{"formula": "SnGe2SeTe2", "sg": "P3m1", "case": "-1.5% biaxial strain in the (0001) plane", "xc": "DFT (PBEsol)", "calculated minimum vertical band gap [eV]": 0.336}
{"formula": "Sc3GaC", "sg": "Pm-3m", "xc": "DFT (PBEsol)", "GH [GPa]": 91.46, "E_Hill [GPa]": 214.1, "elastic stiffness coefficient c11 [GPa]": 249.5, "elastic stiffness coefficient c12 [GPa]": 37.52, "elastic stiffness coefficient c44 [GPa]": 82.87, "VRH Poisson's ratio": 0.170}
{"formula": "Al2As2GaSb", "sg": "I-4m2, tetragonal", "xc": "r2SCAN+D3(BJ)", "conduction-band effective mass [mₑ]": 0.19}
{"formula": "K5RbS6", "sg": "Amm2, orthorhombic", "case": "(100)-plane biaxial strain: -1.5%", "xc": "PET-MAD-S 1.6 (machine-learned potential)", "E_strained − E_unstrained [meV/atom]": 1.785, "average in-plane stress (σxx + σyy)/2 (tensile > 0) [GPa]": -0.608}
{"formula": "SSe5Zr3", "case": "2D form", "xc": "RPBE", "ionization potential (IP) [eV]": 5.60}
{"formula": "C5Si4Ti", "sg": "R3m, rhombohedral", "xc": "DFT (PBE)", "E_form [eV per atom]": -0.20}
{"formula": "ilmenite-type lithium tantalate", "sg": "R-3, rhombohedral", "measured": "LiTaO3 (R3c): band gap 4.6 eV", "xc": "HSE06@PBE", "calculated band-gap energy [eV]": 6.21}
{"formula": "AlMg2Mn3S8", "sg": "R-3m, rhombohedral", "xc": "DFT (PBEsol)", "E_form [eV per atom]": -0.87}